{"formula": "DyFe2B6", "sg": "Immm", "case": "double counting: fixed, bands: r2scan, kelvin: 600, wavelength: 5000", "xc": "r2SCAN+DMFT at 600 K with a fixed double counting", "remark": "4f levels left out", "Eg from paramagnetic DMFT optics [eV]": 0.0, "DMFT reflectance at 5000 nm [%]": 79, "absorption coefficient at a wavelength of 5000 nm from dynamical mean-field theory [per μm]": 21.3, "optical spectral weight ratio SW_DMFT/SW_band (0.5 eV cutoff) [%]": 91, "α_sol (flat surface, DMFT) [%]": 46, "daylight transmittance of a 10 nm film of the metal from dynamical mean-field theory [%]": 32}
{"formula": "BeSi3B21P3", "sg": "Pm, No. 6", "xc": "a learned potential, on a structure that the potential relaxed and DFT didn't", "V_MLIP (MLIP-relaxed geometry, not DFT-relaxed) [Å³ per atom]": 9.56, "E_f (MLIP energy and geometry, not DFT-relaxed) [eV per atom]": -0.163, "MLIP energy above competing phases (MLIP-relaxed structure, no DFT relaxation) [meV per atom]": 89}
{"formula": "ScTe", "sg": "Fm-3m, No. 225", "xc": "r2SCAN+rVV10", "incompressibility [GPa]": 70}
{"formula": "CdLi4P2", "sg": "Cc, No. 9", "xc": "r2SCAN+rVV10", "net magnetic moment μ [μB per atom]": 0.00}
{"formula": "ordered Ga0.5Al0.5N", "sg": "P3m1, No. 156", "case": "temperature: 300", "xc": "DFT-r2SCAN", "κph ∥ c (300 K, BTE, r2SCAN) [W/m-K]": 134.41}
{"formula": "ordered Cd0.5Zn0.5Sb0.5As0.5", "sg": "P21/c, No. 14", "xc": "DFT-r2SCAN", "E_f [eV per atom]": -0.12}
{"formula": "Re4Ti4H", "sg": "P4/mmm, No. 123", "xc": "DFT-r2SCAN", "net magnetic moment μ [μB per atom]": 0.00}
{"formula": "BiAgBa2", "sg": "Fm-3m, No. 225", "xc": "r2SCAN+rVV10", "E_f [eV per atom]": -0.79}
{"formula": "MoHfKCsN4", "sg": "P213, No. 198", "xc": "DFT-r2SCAN", "rigidity modulus [GPa]": 29, "elastic modulus (E) [GPa]": 75}
{"formula": "Tc2MoC2", "sg": "P63/mmc, No. 194", "xc": "DFT-r2SCAN", "E_f [eV per atom]": 0.17}
{"formula": "TiZnCu2Te4", "sg": "P-42m, No. 111", "xc": "DFT-r2SCAN", "ρ [g/cc]": 5.71, "formation energy with respect to competing phases [meV per atom]": -6, "cohesive energy Ec [eV per atom]": 3.39}
{"formula": "InZnSbTe", "sg": "R3m, No. 160", "xc": "G0W0@r2SCAN (with r2SCAN's spin-orbit coupling added)", "minimum vertical band gap from one-shot GW with spin-orbit coupling [eV]": 0.87, "calculated energy difference between the lowest direct and fundamental quasiparticle gaps (G₀W₀ including spin–orbit coupling) [eV]": 0.00}
{"formula": "WO3", "sg": "P2/c, No. 13", "measured": "WO3 (P21/c): formation enthalpy = -201.45 kcal/mol (298 K, yellow form)", "xc": "DFT-r2SCAN", "E_f [eV per atom]": -2.31}
{"formula": "Tl2ZnSiP4", "sg": "I-42m, No. 121", "xc": "DFT-HSE06", "calculated band-gap energy [eV]": 1.22}
{"formula": "LiAlGe2Si5As2", "sg": "C2/m", "xc": "DFT-r2SCAN", "atomic volume [Å³ per atom]": 21.3}
{"formula": "SnFeCuLiS4", "sg": "I-4, No. 82", "xc": "DFT-r2SCAN", "E_f [eV per atom]": -0.70}
{"formula": "Sc2NSe", "sg": "P63/mmc, No. 194", "xc": "DFT-r2SCAN", "net magnetic moment μ [μB per atom]": 0.00}
{"formula": "CdZn3Se4", "sg": "P63mc", "case": "carriers: electrons", "xc": "full matrix elements in PBEsol, on HSE06's bands", "full-matrix-element electron mobility [cm²/Vs]": 810}
{"formula": "Ti2SiO5", "sg": "I41/amd, No. 141", "xc": "DFT-r2SCAN", "rigidity modulus [GPa]": 65, "elastic modulus (E) [GPa]": 175}
{"formula": "Rh3Ga3InAu7O14", "sg": "R3, No. 146", "xc": "DFT-r2SCAN", "electronic part of the relative permittivity at the r²SCAN level": 8.85}
{"formula": "Ru7Hf4As6", "sg": "Amm2, No. 38", "xc": "DFT-r2SCAN", "calculated band-gap energy [eV]": 0.00}
{"formula": "Sn2MgO3", "sg": "Pnma, No. 62", "xc": "DFT-r2SCAN", "atomic volume [Å³ per atom]": 15.7}
{"formula": "Sn5SeS4", "sg": "Ama2", "xc": "DFT-r2SCAN", "ρ [g/cc]": 5.04, "formation energy with respect to competing phases [meV per atom]": 21, "cohesive energy Ec [eV per atom]": 3.52}
{"formula": "ordered Sr0.25Ca0.75AlSi", "sg": "P-6m2, No. 187", "xc": "DFT-r2SCAN", "logarithmic average phonon frequency ω_log in r2SCAN [meV]": 10.6, "defect-free London length λL with the r2SCAN functional [nm]": 71, "clean-limit coherence length (r2SCAN) [nm]": 70, "superconducting gap variation over the Fermi surface (r2SCAN) [%]": 76, "twice the first moment of the Eliashberg function α²F(ω) in r2SCAN [meV²]": 231}
{"formula": "SiS2", "sg": "P42/nmc, No. 137", "measured": "SiS2 (Ibam): formation enthalpy = -250.6 kJ/mol (298 K)", "xc": "DFT-HSE06", "E_f [eV per atom]": -0.66}
{"formula": "(0001) AlTa3C2 surface", "sg": "R3m, No. 160", "xc": "DFT-r2SCAN", "surface energy per unit area [J m⁻²]": 2.56}
{"formula": "SiO(SeO3)", "sg": "P21/c", "xc": "r2SCAN+rVV10", "atomic volume [Å³ per atom]": 14.0}
{"formula": "Sr2BiI", "sg": "Fd-3m", "xc": "DFT-HSE06", "calculated minimum direct band gap [eV]": 1.48}
{"formula": "NbTi3N4", "sg": "P63/mmc, No. 194", "case": "spin-orbit: if heavy", "xc": "DFT-r2SCAN", "ρph(300 K) along the best-conducting direction (r2SCAN, SOC-corrected where applicable) [micro-ohm cm]": 47.01, "resistivity along the most resistive direction divided by that along the least resistive (r²SCAN, any spin-orbit correction included)": 1.14, "ρph(77 K) from Ziman's formula (r2SCAN, with any SOC correction) [micro-ohm cm]": 3.97, "temperature coefficient of the phonon-limited resistivity at 300 K (r2SCAN, with any spin-orbit correction) [% per K]": 0.433, "r2SCAN Drude scattering time τ of electrons at 300 K, including any SOC correction [fs]": 5.2, "Drude plasma frequency from r2SCAN, SOC-corrected where applicable [eV]": 4.30}
{"formula": "WO5Se", "sg": "P21/m, No. 11", "xc": "DFT-HSE06", "calculated band-gap energy [eV]": 3.29}
{"formula": "ThB12", "sg": "Fm-3m, No. 225", "xc": "r2SCAN with the coupling to phonons", "electronic specific heat coefficient γ calculated with r2SCAN [mJ/(mol K²)]": 4.65}
{"formula": "AlVO4", "sg": "Cmcm", "xc": "r2SCAN+U", "incompressibility [GPa]": 122}